Relaxed structures from a DFT study of these cases:
- bis(ethylcyclopentadienyl)ruthenium adsorbed on a full inhibitor layer of butylphosphonic acid (bound by BuPO3H2 → PC4H10O3* + H*; 2.8 per nm²) on wurtzite CoO(0001) with 5.7 bridging OH per nm² (a model of cobalt's native oxide)
- the reaction [C4H9O3P]H* + Ru(EtCp)2 → [C4H9O3P]Ru(EtCp)* + EtCpH (Ru(EtCp)2 = bis(ethylcyclopentadienyl)ruthenium) at a full inhibitor layer of butylphosphonic acid (bound by BuPO3H2 → PC4H10O3* + H*; 2.8 per nm²) on wurtzite CoO(0001) with 5.7 bridging OH per nm² (a model of cobalt's native oxide)
- the reaction O-H* + Ru(EtCp)2 → O-Ru(EtCp)* + EtCpH (Ru(EtCp)2 = bis(ethylcyclopentadienyl)ruthenium) at a full inhibitor layer of butylphosphonic acid (bound by BuPO3H2 → PC4H10O3* + H*; 2.8 per nm²) on wurtzite CoO(0001) with 5.7 bridging OH per nm² (a model of cobalt's native oxide)
- bis(ethylcyclopentadienyl)ruthenium adsorbed on a full inhibitor layer of butylphosphonic acid (bound by BuPO3H2 → PC4H10O3* + H*; 2.8 per nm²), less one molecule per cell, on wurtzite CoO(0001) with 5.7 bridging OH per nm² (a model of cobalt's native oxide)
- the reaction Ru(EtCp)2 → C14H17Ru* + H* (by C-H scission, and then H2O leaves to the gas; Ru(EtCp)2 = bis(ethylcyclopentadienyl)ruthenium) at a full inhibitor layer of butylphosphonic acid (bound by BuPO3H2 → PC4H10O3* + H*; 2.8 per nm²), less one molecule per cell, on wurtzite CoO(0001) with 5.7 bridging OH per nm² (a model of cobalt's native oxide)
- the reaction O-H* + Ru(EtCp)2 → O-Ru(EtCp)* + EtCpH (Ru(EtCp)2 = bis(ethylcyclopentadienyl)ruthenium) at a full inhibitor layer of butylphosphonic acid (bound by BuPO3H2 → PC4H10O3* + H*; 2.8 per nm²), less one molecule per cell, on wurtzite CoO(0001) with 5.7 bridging OH per nm² (a model of cobalt's native oxide)
- the reaction [C4H9O3P]* + Ru(EtCp)2 → EtCp* + [C4H9O3P]Ru(EtCp)* (Ru(EtCp)2 = bis(ethylcyclopentadienyl)ruthenium) at a full inhibitor layer of butylphosphonic acid (bound by BuPO3H2 → PC4H10O3* + H*; 2.8 per nm²), less one molecule per cell, on wurtzite CoO(0001) with 5.7 bridging OH per nm² (a model of cobalt's native oxide)

They can include metastable forms and reference structures, such as a clean host or a free molecule. Learned potentials proposed many of the starting structures, and made any amorphous part.

A slab (C30Co48H78O68P4Ru), relaxed in r2SCAN+rVV10 with the first 40 atoms held:
229
Lattice="12.7368 0 0 -6.3684 11.0304 0 0 0 32.5" pbc="T T F"
H 1.754 0.906 6.001
H 8.122 0.905 6.001
H 0.161 3.662 6
H 6.529 3.664 6.001
H -1.429 6.42 6.001
H 4.937 6.42 6.001
H -3.023 9.176 6.001
H 3.343 9.177 6.001
O 1.616 0.841 6.953
O 7.983 0.842 6.953
O 4.662 0.851 7.036
O 11.029 0.853 7.035
O 0.023 3.599 6.952
O 3.07 3.609 7.035
O 6.391 3.6 6.953
O 9.437 3.61 7.036
O -1.568 6.356 6.953
O 1.477 6.366 7.036
O 4.799 6.357 6.953
O 7.845 6.368 7.035
O -3.161 9.113 6.953
O -0.115 9.124 7.035
O 3.206 9.114 6.953
O 6.253 9.125 7.036
Co -0.131 1.685 7.573
Co 6.237 1.686 7.574
Co -1.722 4.443 7.574
Co 4.645 4.444 7.574
Co -3.314 7.199 7.574
Co 3.053 7.201 7.574
Co -4.906 9.958 7.574
Co 1.461 9.959 7.574
Co 3.227 1.888 7.74
Co 9.595 1.89 7.74
Co 1.635 4.645 7.739
Co 8.002 4.647 7.74
Co 0.044 7.403 7.741
Co 6.411 7.405 7.739
Co -1.549 10.16 7.74
Co 4.818 10.162 7.739
O -0.013 1.849 9.516
O 6.362 1.819 9.536
O -1.677 4.631 9.516
O 4.741 4.604 9.526
O -3.215 7.374 9.533
O -4.78 10.118 9.542
O 3.112 7.339 9.554
O 1.554 10.113 9.555
O 3.151 1.831 9.664
O 9.497 1.791 9.674
O 1.517 4.577 9.676
O 7.895 4.56 9.671
O -0.06 7.323 9.687
O 6.299 7.356 9.677
O -1.633 10.073 9.683
O 4.705 10.074 9.671
Co 11.15 0.923 10.24
Co 6.278 3.636 10.245
Co -0.131 3.671 10.211
Co 4.685 6.412 10.238
Co 7.941 6.437 10.2
Co 6.358 9.233 10.246
Co 1.537 0.922 10.265
Co 4.764 0.917 10.259
Co 7.897 0.89 10.316
Co 3.154 3.691 10.262
Co 9.528 3.657 10.257
Co -1.685 6.421 10.291
Co 1.541 6.422 10.325
Co -3.242 9.17 10.307
Co -0.016 9.179 10.298
Co 3.098 9.158 10.277
O -0.264 3.736 12.133
O 7.907 6.425 12.144
O 4.743 0.923 12.183
O 11.209 0.926 12.158
O 1.6 0.951 12.193
O 6.253 3.604 12.197
O 9.472 3.624 12.189
O 3.129 3.738 12.193
O -1.674 6.398 12.242
O 4.768 6.411 12.209
O 3.181 9.134 12.25
O 6.369 9.257 12.212
O 7.964 0.909 12.309
O 1.503 6.421 12.296
O -3.16 9.102 12.285
O -0.003 9.168 12.254
Co 7.859 4.553 12.724
Co 6.358 7.399 12.659
Co 1.406 4.539 12.782
Co 3.162 7.296 12.85
Co 4.771 10.139 12.848
Co -4.724 10.157 12.807
Co 6.336 1.798 12.905
Co 9.628 1.815 12.866
Co 3.151 1.91 12.899
Co 4.706 4.586 12.898
Co -0.101 7.334 12.939
Co -1.597 10.117 12.868
Co 1.577 10.078 12.886
Co 0.039 1.987 12.952
Co -1.762 4.606 13.014
Co -3.247 7.278 12.969
O 1.301 3.287 14.23
H 6.987 7.746 14.541
O -0.067 0.931 14.609
O 7.977 4.491 14.647
O 3.114 6.719 14.74
H 5.213 8.07 14.692
O 3.412 1.431 14.762
O 10.255 1.713 14.766
O -3.661 6.784 14.836
O -0.571 7.486 14.823
O -4.769 9.986 14.778
O -1.288 10.518 14.773
O 5.905 1.862 14.875
H 0.628 3.572 14.864
O 4.955 4.377 14.859
O -2.231 4.713 14.918
O 1.91 9.949 14.876
O 4.476 10.278 14.865
H 5.491 3.565 15.006
H 5.871 6.427 15.04
H 2.911 9.939 14.957
C 6.059 7.501 15.088
H -5.163 10.835 15.062
P 11.301 0.684 15.239
H 2.256 6.309 15.164
P 4.741 0.899 15.29
P 9.13 5.293 15.273
H 4.134 4.247 15.439
H -4.024 9.685 15.391
H 1.691 10.813 15.394
H 3.704 6.962 15.465
H 8.851 1.52 15.679
H 2.496 3.267 15.664
H 7.29 1.555 15.758
O 1.072 5.796 15.779
H -3.102 8.053 15.837
H -2.145 9.271 15.811
H 1.33 8.834 15.96
O 8.083 1.109 16.139
P 0.177 6.993 16.058
O -2.95 8.933 16.252
O 2.922 3.809 16.365
H 2.305 4.559 16.444
C 6.29 7.938 16.539
H 0.604 2.018 16.604
H 6.432 9.018 16.574
O 1.022 8.193 16.651
H 7.214 7.485 16.902
C 11.566 0.874 17.012
H 9.108 3.095 17.004
C 8.774 5.219 17.047
H -1.535 5.768 17.038
C 4.582 0.822 17.078
H -0.761 3 17.092
H 7.683 5.285 17.091
H 3.581 0.398 17.23
C -0.236 2.062 17.301
H -0.579 10.072 17.291
H 5.199 5.302 17.357
C -0.919 6.588 17.403
C 5.134 7.547 17.405
H 5.67 10.979 17.362
H 10.603 0.964 17.523
H 4.533 1.851 17.451
H 9.166 6.099 17.562
H -1.565 7.454 17.58
C 9.253 3.923 17.701
C 4.726 6.203 17.716
C -0.754 11.011 17.824
H 6.577 0.494 17.852
H 10.33 3.99 17.871
H 6.856 2.704 17.977
C 4.195 8.427 18.037
H 4.204 9.504 17.981
H 0.292 5.203 18.528
C 3.565 6.264 18.546
C 0.333 2.061 18.719
H 6.508 4.277 18.713
C -0.185 6.178 18.679
H 0.957 1.168 18.838
H 1.015 2.913 18.81
C 7.049 3.34 18.844
C 3.245 7.64 18.751
H 3.025 5.415 18.938
H 0.624 6.883 18.884
C 8.548 3.569 19.009
H -4.814 9.495 19.162
H -2.137 10.117 19.196
C -1.203 10.689 19.244
H 2.418 8.028 19.324
H 9.011 2.657 19.4
H 0.095 8.977 19.471
Ru 5.234 7.26 19.557
H 6.625 2.844 19.721
H -1.906 5.389 19.711
H 8.124 6.822 19.731
H 4.933 0.587 19.778
H 11.343 1.261 19.778
C -0.707 2.111 19.828
H -1.308 3.022 19.766
H 8.726 4.348 19.761
C -1.11 6.121 19.889
H 6.592 10.385 19.889
H -1.608 7.092 20.002
C -0.148 9.899 20.006
C -5.344 9.672 20.105
H 0.777 10.475 20.102
C 7.264 7.071 20.337
C 6.78 8.396 20.58
H 2.398 0.189 20.781
H -0.236 2.092 20.813
H 6.521 5.073 21.03
C 6.418 6.147 21.023
H -0.484 9.632 21.01
H 0.141 4.811 21.08
C -4.39 10.277 21.138
C -0.361 5.778 21.168
H -3.561 9.597 21.348
H 0.406 6.528 21.379
C 5.635 8.279 21.434
C 5.411 6.895 21.705
H 5.044 9.103 21.804
H -1.03 5.732 22.029
H -4.911 10.467 22.078
H 4.62 6.485 22.312

A slab (C16Co48H60O68P4), relaxed in r2SCAN+rVV10 with the first 40 atoms held:
196
Lattice="12.7368 0 0 -6.3684 11.0304 0 0 0 30" pbc="T T F"
H 1.754 0.906 6
H 8.122 0.905 6.001
H 0.161 3.662 6
H 6.529 3.664 6.001
H -1.429 6.42 6.001
H 4.937 6.42 6
H -3.023 9.176 6.001
H 3.343 9.177 6.001
O 1.616 0.841 6.953
O 7.983 0.842 6.953
O 4.662 0.851 7.036
O 11.029 0.853 7.035
O 0.023 3.599 6.952
O 3.07 3.609 7.035
O 6.391 3.6 6.953
O 9.437 3.61 7.036
O -1.568 6.356 6.953
O 1.477 6.366 7.035
O 4.799 6.357 6.953
O 7.845 6.368 7.035
O -3.161 9.113 6.953
O -0.115 9.124 7.035
O 3.206 9.114 6.953
O 6.253 9.125 7.036
Co -0.131 1.685 7.573
Co 6.237 1.686 7.574
Co -1.722 4.443 7.574
Co 4.645 4.444 7.575
Co -3.314 7.199 7.574
Co 3.053 7.201 7.575
Co -4.906 9.958 7.574
Co 1.461 9.959 7.574
Co 3.227 1.888 7.74
Co 9.595 1.89 7.74
Co 1.635 4.645 7.739
Co 8.002 4.647 7.74
Co 0.044 7.403 7.741
Co 6.411 7.405 7.74
Co -1.549 10.16 7.74
Co 4.818 10.162 7.739
O 6.381 1.844 9.528
O -0.037 1.864 9.526
O -1.652 4.581 9.54
O -3.196 7.36 9.516
O -4.791 10.115 9.529
O 4.716 4.598 9.551
O 3.119 7.323 9.551
O 1.545 10.115 9.555
O 9.482 1.828 9.679
O 3.152 1.854 9.674
O 1.486 4.573 9.678
O 7.921 4.571 9.676
O -0.044 7.307 9.676
O 6.267 7.342 9.665
O -1.601 10.079 9.673
O 4.697 10.079 9.669
Co 1.523 0.924 10.197
Co 4.785 0.929 10.202
Co 11.12 0.931 10.21
Co 6.293 3.663 10.229
Co 7.93 6.459 10.176
Co 3.088 9.14 10.249
Co -3.224 9.169 10.224
Co 6.344 9.208 10.226
Co 7.901 0.891 10.311
Co -0.115 3.669 10.34
Co 3.107 3.719 10.298
Co 9.539 3.679 10.338
Co -1.656 6.393 10.279
Co 4.676 6.409 10.289
Co -0.006 9.146 10.315
Co 1.546 6.41 10.359
O 4.8 0.938 12.133
O 7.888 6.513 12.1
O 1.6 0.905 12.151
O 11.1 0.899 12.15
O 6.303 3.627 12.192
O -1.69 6.376 12.202
O 3.151 9.11 12.222
O -3.147 9.161 12.187
O 6.346 9.255 12.175
O 7.972 0.894 12.307
O -0.148 3.594 12.271
O 3.043 3.728 12.255
O 9.454 3.668 12.285
O 1.555 6.413 12.286
O 4.769 6.414 12.272
O -0.024 9.103 12.259
Co 3.188 1.857 12.733
Co -4.732 10.099 12.723
Co -0.011 1.783 12.786
Co 4.705 4.553 12.811
Co 7.855 4.667 12.754
Co -3.228 7.333 12.83
Co 6.353 7.409 12.82
Co -1.585 10.129 12.805
Co 1.562 10.05 12.842
Co 4.708 10.104 12.764
Co 6.379 1.824 12.887
Co 9.579 1.854 12.916
Co 3.141 7.278 12.917
Co 1.45 4.578 13.117
Co -0.112 7.271 13.078
Co -1.716 4.602 13.17
O -0.089 5.474 14.088
O 7.6 5.273 14.594
O 3.413 1.596 14.691
O 6.407 8.064 14.745
O -4.532 10.132 14.736
O -1.445 10.578 14.73
O 0 1.255 14.753
O 10.207 1.593 14.808
O 4.724 4.301 14.801
O -3.427 7.169 14.798
H 5.853 8.872 14.823
O 1.499 9.773 14.819
O 4.811 10.279 14.808
O 5.927 1.872 14.85
O -2.679 4.761 14.94
O 2.87 7.343 14.883
O -0.851 7.953 14.927
H 2.476 2.99 15.027
O 1.676 3.563 14.967
H 5.351 3.578 15.012
H -0.111 5.543 15.047
H -1.785 7.649 15.045
H -5.101 10.873 15.029
H 0.94 2.937 15.093
H -0.867 8.922 15.065
H 1.991 8.982 15.103
H -4.881 9.295 15.094
P 4.708 0.975 15.232
P 8.92 5.727 15.248
P 11.381 0.727 15.27
H 4.961 5.113 15.329
H 5.967 7.379 15.352
H 1.622 10.538 15.46
H 8.832 1.309 15.834
H 7.295 1.371 15.862
O 4.965 6.513 16.115
H 4.102 9.312 16.101
P 3.621 7.208 16.207
O 8.053 0.904 16.271
H -1.42 3.36 16.346
O 3.797 8.678 16.795
C 4.59 0.955 17.022
H 6.815 4.564 17.011
H 2.415 5.38 16.969
C 8.583 5.776 17.017
H 2.482 0.526 17.067
C 11.465 0.682 17.071
H 8.295 3.634 17.135
H 8.008 6.687 17.215
H -2.871 10.135 17.183
H 0.452 1.95 17.329
H 4.512 1.999 17.346
H 5.629 10.791 17.332
H 5.533 0.567 17.421
C -1.286 3.214 17.421
C 2.626 6.357 17.418
C 3.399 0.141 17.525
H 10.444 0.569 17.451
C 7.801 4.548 17.485
H 1.669 6.876 17.528
H 0.492 4.421 17.604
H -3.203 5.867 17.551
C -0.58 1.895 17.698
H -1.001 5.346 17.738
H 10.436 3.174 17.833
C -0.526 4.398 17.997
H 4.339 5.763 18.576
H -0.508 1.733 18.78
C 3.35 6.198 18.757
C 3.253 0.174 19.04
H 5.792 3.347 19.018
C 7.635 4.485 18.997
H 7.247 2.353 19.059
H -0.455 4.341 19.087
H -5.227 10.721 19.08
H 3.524 7.185 19.198
H -4.169 9.317 19.222
H 2.416 4.341 19.297
H 7.163 5.41 19.349
H 3.127 1.213 19.367
C 6.804 3.283 19.428
H 8.623 4.445 19.471
C -4.291 10.362 19.516
H -2.189 10.848 19.504
C 2.591 5.324 19.747
H 1.601 5.754 19.93
H 6.719 3.213 20.514
H -4.399 10.392 20.602
H 4.326 4.721 20.895
C 3.343 5.168 21.061
H 3.5 6.137 21.541
H 2.801 4.534 21.763

A slab (C16Co48H60O68P4), relaxed in r2SCAN+rVV10 with the first 40 atoms held:
196
Lattice="12.7368 0 0 -6.3684 11.0304 0 0 0 30" pbc="T T F"
H 1.754 0.906 6
H 8.122 0.905 6.001
H 0.161 3.662 6
H 6.529 3.664 6.001
H -1.429 6.42 6.001
H 4.937 6.42 6
H -3.023 9.176 6.001
H 3.343 9.177 6.001
O 1.616 0.841 6.953
O 7.983 0.842 6.953
O 4.662 0.851 7.036
O 11.029 0.853 7.035
O 0.023 3.599 6.952
O 3.07 3.609 7.035
O 6.391 3.6 6.953
O 9.437 3.61 7.036
O -1.568 6.356 6.953
O 1.477 6.366 7.035
O 4.799 6.357 6.953
O 7.845 6.368 7.035
O -3.161 9.113 6.953
O -0.115 9.124 7.035
O 3.206 9.114 6.953
O 6.253 9.125 7.036
Co -0.131 1.685 7.573
Co 6.237 1.686 7.574
Co -1.722 4.443 7.574
Co 4.645 4.444 7.575
Co -3.314 7.199 7.574
Co 3.053 7.201 7.575
Co -4.906 9.958 7.574
Co 1.461 9.959 7.574
Co 3.227 1.888 7.74
Co 9.595 1.89 7.74
Co 1.635 4.645 7.739
Co 8.002 4.647 7.74
Co 0.044 7.403 7.741
Co 6.411 7.405 7.74
Co -1.549 10.16 7.74
Co 4.818 10.162 7.739
O 6.372 1.848 9.526
O -0.035 1.864 9.526
O -1.645 4.583 9.54
O 4.717 4.597 9.548
O 3.121 7.329 9.548
O -3.2 7.356 9.522
O -4.793 10.11 9.533
O 1.539 10.114 9.551
O 9.487 1.831 9.679
O 3.146 1.85 9.675
O 1.485 4.573 9.677
O 7.921 4.573 9.677
O -0.047 7.31 9.676
O 6.276 7.344 9.668
O -1.612 10.071 9.674
O 4.702 10.077 9.668
Co 1.518 0.918 10.203
Co 4.78 0.921 10.196
Co 11.124 0.927 10.21
Co 6.294 3.666 10.232
Co 7.931 6.455 10.197
Co 3.088 9.148 10.243
Co -3.231 9.162 10.239
Co 6.345 9.207 10.242
Co 7.898 0.894 10.291
Co -0.114 3.666 10.344
Co 3.108 3.718 10.289
Co 9.542 3.685 10.335
Co -1.657 6.393 10.284
Co 1.546 6.412 10.348
Co 4.68 6.411 10.276
Co -0.012 9.148 10.318
O 4.794 0.922 12.127
O 11.11 0.89 12.147
O 7.88 6.5 12.125
O 1.589 0.897 12.159
O 6.308 3.631 12.195
O 3.048 3.728 12.245
O -1.685 6.373 12.207
O -3.162 9.148 12.207
O 3.143 9.134 12.212
O 6.34 9.251 12.194
O 7.964 0.903 12.28
O -0.14 3.586 12.275
O 9.469 3.682 12.282
O 1.558 6.413 12.274
O 4.77 6.41 12.257
O -0.033 9.11 12.262
Co 3.183 1.854 12.709
Co -4.739 10.095 12.75
Co -0.015 1.778 12.812
Co 4.707 4.554 12.808
Co 7.864 4.656 12.78
Co -3.228 7.314 12.848
Co 6.344 7.404 12.824
Co -1.6 10.121 12.823
Co 1.551 10.068 12.835
Co 4.703 10.103 12.791
Co 6.371 1.82 12.87
Co 9.575 1.856 12.875
Co 3.144 7.289 12.875
Co 1.458 4.577 13.105
Co -0.106 7.278 13.076
Co -1.697 4.598 13.18
O -0.068 5.486 14.083
O 7.682 5.187 14.647
O 3.399 1.609 14.667
O -0.038 1.28 14.792
O 10.163 1.576 14.756
O 5.915 1.864 14.825
O 4.737 4.303 14.797
O -3.373 7.103 14.811
O 2.966 7.491 14.829
O 6.382 8.032 14.765
H 5.82 8.837 14.844
O 1.499 9.826 14.817
O -4.584 10.147 14.772
O 4.813 10.273 14.838
O -1.486 10.578 14.752
O -0.827 7.961 14.931
H 2.456 2.96 15.005
O 1.672 3.558 14.952
H 5.365 3.58 15.004
O -2.584 4.705 15.005
H -0.118 5.534 15.041
H 0.917 2.958 15.099
H -1.755 7.64 15.055
H -0.853 8.927 15.076
H 2.056 9.067 15.075
H -4.947 9.316 15.127
H -5.152 10.893 15.055
P 4.687 0.988 15.223
P 11.333 0.734 15.268
H 4.95 5.105 15.349
P 9 5.663 15.288
H 5.95 7.351 15.374
H 1.614 10.598 15.45
H 8.8 1.365 15.822
H 7.266 1.413 15.873
O 4.92 6.488 16.165
P 3.586 7.204 16.194
O 8.034 0.962 16.282
H 4.083 9.286 16.266
H 2.166 5.415 16.566
O 3.743 8.624 16.909
C 4.57 1.046 17.013
H 10.891 2.907 17.021
H 7.064 4.34 16.994
C 11.273 0.773 17.059
H 2.424 1.131 17.092
C 8.662 5.768 17.055
C 2.43 6.279 17.19
H 8.027 6.651 17.195
H -3.296 10.54 17.242
H 10.3 0.357 17.345
H 4.724 2.093 17.299
H 1.52 6.876 17.308
H 5.409 0.479 17.43
H 12.035 0.093 17.455
H 8.596 3.648 17.488
C 3.231 0.547 17.552
C 11.426 2.18 17.644
H -0.254 2.474 17.621
C 7.955 4.529 17.603
H -3.133 5.96 17.581
H 3.963 5.339 18.374
H 1.91 3.952 18.543
C 2.985 5.807 18.533
H 9.817 2.046 19.047
H 5.818 3.367 19.006
C 3.132 0.659 19.068
C 10.894 2.244 19.072
H -1.95 4.406 19.13
C 7.539 4.68 19.061
H 0.998 0.996 19.178
C 2.048 4.814 19.208
H 6.933 5.587 19.165
H 3.156 6.666 19.19
H 1.06 5.273 19.317
H -4.911 10.325 19.271
H 3.384 1.682 19.369
H 7.319 2.552 19.433
H 3.884 0.012 19.531
C 1.743 0.304 19.579
C 6.752 3.477 19.564
H 11.338 1.436 19.665
C -1.569 3.583 19.739
H 8.428 4.831 19.684
H -0.496 3.738 19.869
H 3.554 3.909 20.478
H 6.498 3.572 20.622
C 2.557 4.349 20.564
H 1.687 0.35 20.668
H -2.038 3.647 20.723
H 1.898 3.597 21.005
H 2.625 5.184 21.265

A slab (C30Co48H78O68P4Ru), relaxed in r2SCAN+rVV10 with the first 40 atoms held:
229
Lattice="12.7368 0 0 -6.3684 11.0304 0 0 0 32.5" pbc="T T F"
H 1.754 0.906 6.001
H 8.122 0.905 6.001
H 0.161 3.662 6
H 6.529 3.664 6.001
H -1.429 6.42 6.001
H 4.937 6.42 6.001
H -3.023 9.176 6.001
H 3.343 9.177 6.001
O 1.616 0.841 6.953
O 7.983 0.842 6.953
O 4.662 0.851 7.036
O 11.029 0.853 7.035
O 0.023 3.599 6.952
O 3.07 3.609 7.035
O 6.391 3.6 6.953
O 9.437 3.61 7.036
O -1.568 6.356 6.953
O 1.477 6.366 7.036
O 4.799 6.357 6.953
O 7.845 6.368 7.035
O -3.161 9.113 6.953
O -0.115 9.124 7.035
O 3.206 9.114 6.953
O 6.253 9.125 7.036
Co -0.131 1.685 7.573
Co 6.237 1.686 7.574
Co -1.722 4.443 7.574
Co 4.645 4.444 7.574
Co -3.314 7.199 7.574
Co 3.053 7.201 7.574
Co -4.906 9.958 7.574
Co 1.461 9.959 7.574
Co 3.227 1.888 7.74
Co 9.595 1.89 7.74
Co 1.635 4.645 7.739
Co 8.002 4.647 7.74
Co 0.044 7.403 7.741
Co 6.411 7.405 7.739
Co -1.549 10.16 7.74
Co 4.818 10.162 7.739
O -0.024 1.871 9.52
O 6.381 1.853 9.523
O -1.647 4.588 9.535
O -3.197 7.355 9.518
O -4.797 10.117 9.526
O 4.713 4.609 9.554
O 3.116 7.317 9.557
O 1.559 10.107 9.555
O 3.144 1.85 9.671
O 9.47 1.84 9.674
O 1.494 4.585 9.684
O 7.91 4.588 9.673
O -0.018 7.297 9.684
O 6.25 7.338 9.664
O -1.585 10.07 9.676
O 4.686 10.063 9.668
Co 1.522 0.918 10.21
Co 4.784 0.93 10.179
Co 11.12 0.929 10.155
Co 6.288 3.673 10.228
Co 7.915 6.473 10.185
Co -3.227 9.172 10.202
Co 6.341 9.201 10.226
Co 7.895 0.885 10.295
Co -0.11 3.676 10.329
Co 3.112 3.715 10.292
Co 9.531 3.7 10.317
Co -1.643 6.399 10.272
Co 4.664 6.415 10.326
Co 0.014 9.136 10.317
Co 3.088 9.122 10.282
Co 1.566 6.409 10.407
O 4.798 0.945 12.11
O 11.093 0.903 12.086
O 7.858 6.535 12.11
O 1.594 0.898 12.164
O 6.308 3.639 12.19
O 3.052 3.703 12.25
O -1.667 6.392 12.197
O -3.155 9.183 12.164
O 6.353 9.258 12.17
O 7.944 0.87 12.289
O -0.16 3.592 12.258
O 9.442 3.707 12.261
O 1.612 6.407 12.344
O 4.74 6.433 12.309
O 0.007 9.086 12.267
O 3.142 9.07 12.257
Co 3.189 1.837 12.744
Co -1.569 10.124 12.729
Co 4.699 10.109 12.715
Co -0.033 1.774 12.761
Co 9.554 1.864 12.804
Co 4.702 4.562 12.797
Co 7.846 4.691 12.765
Co -3.227 7.345 12.775
Co -4.734 10.096 12.76
Co 6.371 1.832 12.864
Co 6.328 7.429 12.863
Co 1.575 10.036 12.886
Co 1.453 4.548 13.102
Co -0.083 7.259 13.087
Co 3.15 7.282 13.105
Co -1.713 4.612 13.154
O -0.072 5.456 14.093
O 7.606 5.301 14.616
O -1.337 10.538 14.649
O -0.039 1.276 14.746
O 3.404 1.468 14.706
O 10.2 1.711 14.675
O -3.425 7.221 14.735
O 4.728 10.351 14.711
O 5.89 1.878 14.834
O 4.734 4.304 14.776
O 6.252 8.096 14.78
O -4.66 10.106 14.791
O 1.618 3.398 14.866
O -2.666 4.823 14.927
H 5.625 8.855 14.858
O 1.677 9.867 14.893
H 0.881 2.762 14.985
H 2.423 2.843 14.976
H 5.318 3.543 14.979
H -1.76 7.648 15.023
O -0.816 7.942 14.952
H -0.856 8.92 15.024
H -5.217 10.882 15.016
H -0.134 5.504 15.051
O 3.062 7.524 15.088
H -5.14 9.296 15.067
P 11.299 0.771 15.188
P 4.735 0.898 15.209
P 8.932 5.79 15.223
H 2.358 9.208 15.161
H 5.02 5.099 15.323
H 5.865 7.365 15.401
H 1.786 10.708 15.405
H 7.29 1.588 15.746
H 8.85 1.62 15.686
H 2.197 5.062 16.143
O 8.095 1.234 16.185
O 5.071 6.417 16.19
H -1.705 3.406 16.336
P 3.65 6.958 16.407
C 4.658 0.757 17.004
C 11.252 0.759 16.984
C 2.647 5.575 16.995
C 8.655 5.954 16.992
H 0.926 8.259 16.961
H -3.167 10.185 16.957
H 8.143 6.912 17.122
H 4.038 3.943 17.206
H 8.135 3.859 17.235
H -1.523 9.654 17.205
H 10.203 0.686 17.282
H 0.228 2.023 17.271
H 6.784 4.974 17.327
H 5.35 10.853 17.276
H 5.66 0.937 17.41
H 4.017 1.571 17.355
C -1.524 3.268 17.403
H 5.868 8.965 17.433
H 0.239 4.498 17.471
H -3.108 6.052 17.478
O 3.665 8.048 17.483
C -2.239 10.433 17.484
C -0.799 1.952 17.647
C 7.828 4.837 17.623
H 1.834 6.014 17.581
H 1.697 10.754 17.62
H -1.253 5.403 17.685
H -5.365 9.861 17.786
H 10.22 3.219 17.863
C -0.75 4.464 17.927
C 3.444 4.588 17.86
C 0.919 8.676 17.958
H 1.994 3.025 18.179
C 6.646 9.144 18.174
H 7.16 8.194 18.32
C 1.367 9.99 18.305
H 4.171 5.132 18.464
H -0.717 1.77 18.727
C 2.576 3.732 18.779
H 5.286 6.921 18.806
H 8.706 1.559 18.922
H -0.613 4.419 19.014
C -2.459 10.404 18.993
C 7.943 4.838 19.144
C 0.518 7.988 19.134
H -3.713 8.635 19.07
H 0.12 6.986 19.187
H 3.11 0.076 19.255
H 1.838 4.373 19.275
H -2.003 8.306 19.277
Ru 2.638 8.47 19.306
H 4.173 2.385 19.399
H 6.882 2.963 19.353
H 8.95 4.508 19.431
H 5.643 10.636 19.4
H 7.848 5.867 19.514
C -2.796 9.015 19.519
C 6.044 9.623 19.49
H -1.555 10.775 19.491
H 5.893 4.384 19.636
C 1.247 10.127 19.72
H 9.92 0.654 19.821
C 3.373 2.982 19.84
C 6.886 3.962 19.797
C 5.078 7.209 19.837
C 8.985 1.21 19.918
C 4.992 8.706 20.012
C 0.725 8.89 20.226
H 6.842 9.685 20.247
H 3.332 5.81 20.344
C 3.703 6.824 20.322
H 2.734 2.308 20.416
C 7.894 0.33 20.516
H 9.163 2.088 20.54
H 3.843 3.673 20.544
H 5.886 6.797 20.467
H 6.96 0.905 20.582
H -2.926 9.017 20.604
H 7.036 3.855 20.875
C 4.029 9.004 20.972
C 3.251 7.819 21.225
H 0.495 8.69 21.262
H 8.14 0.048 21.544
H 3.889 9.964 21.451
H 2.513 7.703 22.004
